Computed values

N dangling-bond site backed by two Si with H added, close to the Si3N4/polar-Al0.25Ga0.75N interfaces, 3.3 Å into a-Si3N4 from interface 1, where Si3N4 meets the metal-polar (0001) face of Al0.25Ga0.75N / DFT-r2SCAN (remark: one site in one model; a lower structure may be missing; not checked against measurements) / H binding energy, EF at the top of the Al0.25Ga0.75N valence band, reference interstitial H 5.7 Å into amorphous Si3N4, positive when bound 0.87 eV